DFT results

Ag1 Al1 Li2 N2 (Pmn21) | SCAN | mean electron mass 0.35 m_e
Pb4IBr7 (Cm) | r2SCAN (remark: doubtful) | mean electron mass 0.44 m_e
Fe1 Nb1 P1 (F-43m) | r2SCAN+rVV10 | mean electron mass 0.29 m_e
In5AlP5As (P3m1), +2.4% uniaxial strain along [1-100], other dimensions held | r2SCAN | mean electron mass 0.08 m_e
Cd1 Pb1 Se1 Te1 (P3m1) | LDA (remark: doubtful) | mean electron mass 0.34 m_e
Ga2 S1 Se1 (P3m1), -1.5% equibiaxial strain in (0001) | PBE+D3(BJ) | mean electron mass 0.51 m_e
Sn3Zr2TiO9 (Amm2) | r2SCAN+rVV10 (remark: doubtful) | mean electron mass 2.34 m_e
Al1 Ga1 In2 O6 (R3), [0001] axis strained by +2%, remaining dimensions unchanged | optB88-vdW | mean electron mass 0.23 m_e
Hf1 La2 O6 Sr1 (P21/c), +1.2% shear deformation between [001] and [010] | LDA (remark: doubtful) | mean electron mass 1.99 m_e
18R-zinc sulphide, uniaxial [0001] strain of +0.5% | WC | mean electron mass 0.17 m_e; vs measured: unstrained ZnS (phase not stated): electron mass 0.28 m_e (300 K)
Al1 Bi1 N3 Y1 (Imm2), under an applied pressure of 4 GPa | PBEsol | mean electron mass 1.48 m_e
GaAlP2 (P3m1), -1.5% uniaxial strain along [11-20] | PBE | mean electron mass 0.37 m_e
Hf2 O9 Sn1 Sr3 (P4/mmm) | LAK | mean electron mass 0.45 m_e
MgCd2ZnS4 (Pm) | LDA | mean electron mass 0.16 m_e
Ag1 O2 Sb1 (P4mm) | r2SCAN | mean electron mass 0.49 m_e
Ca2Nb2O7 (Cmc21) | SCAN | mean electron mass 1.31 m_e
sulfur (S) (P3221), -0.75% equibiaxial strain in (0001) | r2SCAN+D3(BJ) | mean electron mass 0.61 m_e
Al1 N4 Y3 (Pm) | r2SCAN+D3(BJ) | mean electron mass 0.36 m_e
Cd1 Mg1 S1 Se1 (R3m) | PBEsol | mean electron mass 0.16 m_e
lithium phosphate (Li3PO4) (I4/mmm) | PBEsol | mean electron mass 1.04 m_e
Cd3 S2 Se2 Zn1 (Pm), uniaxial [010] strain of +1.5% | r2SCAN | mean electron mass 0.13 m_e
Hf11VO24 (Pmm2) | PBE | mean electron mass 3.18 m_e
B2 N3 Sc1 (Fmm2) | rVV10 | mean electron mass 0.56 m_e
Mo2 S1 Se3 (P3m1) | LDA | mean electron mass 0.64 m_e